Calculated properties

1. Zr4CN [Cmmm]: HSE06 mean density of states in a window of roughly ±0.2 eV centred on E_F 0.398 states/eV per atom, shear modulus (VRH average) 108.2 GPa, VRH Young's modulus 271.1 GPa, Voigt-Reuss-Hill Poisson ratio ν_VRH 0.252, isotropic aggregate V_P 7.044 km s⁻¹, polycrystalline shear wave velocity 4.056 km s⁻¹
2. La3Cd2 [I4/mmm]: AM05 mean density of states in a window of roughly ±0.2 eV centred on E_F 1.201 states/eV per atom
3. W2Nb [Cmcm], +2.4% biaxial (100) strain at constant perpendicular cell length: MS2 mean density of states in a window of roughly ±0.2 eV centred on E_F 0.457 states/eV per atom
4. NiAs-type IrSn [P63/mmc], +1.5% biaxial (11-20) strain at constant perpendicular cell length: r²SCAN+SOC mean density of states in a window of roughly ±0.2 eV centred on E_F 0.423 states/eV per atom, average electron speed at the Fermi level 7.092 10⁵ m/s